| Formula | Space group | Theory | Formation energy [eV atom⁻¹] |
|---|---|---|---|
| SrTl2In2 | I4/mmm | r²SCAN | -0.3 |
| Li3SbS4 | P-43m | r²SCAN | -1.0 |